DFT results

r²SCAN run on BiNbS2 (R3m) finished: square root of the Fermi-surface average of v_F² = 8.61 10⁵ m/s, intermediate plasma frequency ω_p normalized to the smallest ω_p = 7.9
r²SCAN+rVV10 run on Sn2P2Se6 (P21/c) finished: computed Kane energy parameter of the lowest vertical band-to-band transition = 0.29 eV
r²SCAN run on Au2ZrAl (Fm-3m) finished: width of the photon-energy interval showing hyperbolic behaviour = 0.00 eV, metric chroma (C*) = 4, CIELAB lightness = 79, redness (a*) = 1, b* = 4, lowest plasma energy ħω_p over all polarisations = 5.49 eV
r²SCAN run on Li2Hg (P6/mmm) finished: α_sol (flat surface) = 16 %, localised surface plasmon Q factor (−ε_1/ε_2) for 555 nm light = 3.22, reflectivity at 555 nm = 86 %, T_vis (daylight, 10 nm thick film) = 40 %, difference in reflectivity between polarization directions at a wavelength of 555 nm = 4 points, second-highest principal plasma energy divided by the highest = 0.83
PBEsol run on Hf2Si (I4/mcm) finished: minimum eigenvalue of the electron-phonon resistivity tensor ρ_e-ph at 300 K = 13.35 μΩ·cm, maximum-to-minimum directional resistivity ratio = 2.52, phonon contribution to the electrical resistivity at 77 K (Ziman formula) = 3.56 μΩ·cm, temperature coefficient of the phonon-limited resistivity at 300 K = 0.37 % per K, electron momentum relaxation time at 300 K (Drude model) = 16.7 fs, plasma frequency (PBEsol) = 3.62 eV
HSE06 run on SrPb3GeSe5 (R3m) finished: computed bandgap energy = 1.0 eV
PBEsol run on Y2SbTe5 (Amm2) finished: net spin moment = 0.0 μ_B/atom
r²SCAN, of the electrons alone, at long wavelengths run on TlAsS2 (R-3m) finished: birefringence = 0.038, index of refraction = 4.350
r²SCAN run on Ca2TiSnO6 (P21/c) finished: enthalpy of formation = -3.0 eV atom⁻¹
r²SCAN run on K2Zn3O4 (C2/c) finished: optical dielectric constant = 3.51, frequency of the lowest-lying optic mode at the zone centre = 83 cm-1, highest zone-centre phonon wavenumber with the longitudinal-optical (LO) correction = 640 cm-1
r²SCAN+rVV10 run on KHgBrCl (I4/mmm) finished: net spin moment = 0.0 μ_B/atom
r²SCAN run on LiSbN2 (R-3m) finished: net spin moment = 0.0 μ_B/atom
HSE06 run on Tm2GeI2 (R-3m) (remark: 4f levels left out) finished: computed min. direct gap = 0.97 eV
r²SCAN run on AuReO4 (Cmcm) finished: enthalpy of formation = -1.2 eV atom⁻¹
HSE06 run on K3Au3As2 (R-3m) finished: computed min. direct gap = 1.39 eV
r²SCAN run on K2Cr2O7 (C2/m) finished: mass density = 2.41 g/cm^3, decomposition energy (negative if stable) = 29 meV/atom, energy of cohesion = 4.60 eV atom⁻¹ [experiment: K2Cr2O7 (P-1): cohesive energy 4777.4 kJ/mol (enthalpy of atomisation at 298.15 K); K2Cr2O7 (lopezite, P-1): density 2.68 g/cm³]
r²SCAN run on AlVO4 (C2/m) finished: static relative permittivity = 20
HSE06 run on TlCa2SbTe4 (Cmmm) finished: computed bandgap energy = 0.7 eV
r²SCAN run on MoO3 (Pc) finished: largest squared coupling factor of the longitudinal thickness mode = 69.1 %, largest d_33 over all crystal orientations = 181.5 pC/N, maximum longitudinal piezoelectric stress coefficient = 4.12 C/m², maximum effective transverse piezoelectric coefficient e31,f = 6.23 C/m², largest g_33 over all crystal orientations = 178.4 mV m/N, highest thin-film figure of merit for energy harvesting (e31,f²/ε) = 73.1 GPa
r²SCAN+rVV10 run on RbBi5Te8 (C2/m) finished: enthalpy of formation = -0.4 eV atom⁻¹
r²SCAN run on KRh2As2 (I4/mmm) finished: net spin moment = 0.0 μ_B/atom
r²SCAN+rVV10 run on K2Li2Th3P4 (R-3m) finished: mass density = 5.15 g/cm^3, decomposition energy (negative if stable) = 37 meV/atom, energy of cohesion = 4.64 eV atom⁻¹, N(E_F) = 0.49 per eV per atom
r²SCAN run on LiCl (P42/mnm) finished: TDDFT absorption depth at 30.4 nm = 500.9 nm, TDDFT absorption depth at 58.4 nm = 16.3 nm, reflectivity at 30.4 nm (TDDFT) = 0.16 %, reflectivity at 58.4 nm (TDDFT) = 5.4 %, ratio of the absorption depth at 30.4 nm to that at 58.4 nm = 30.7
HSE06 run on K2Ti2O5 (C2/m) finished: net spin moment = 0.0 μ_B/atom